DFT results

Q: What does r²SCAN give for interstitial H in NiAl (space group Pm-3m) (CsCl type structure, 108-site supercell) (remark: the lone H has another site of nearly the same energy)?
A: The highest principal value of the elastic dipole tensor is 3.9 eV.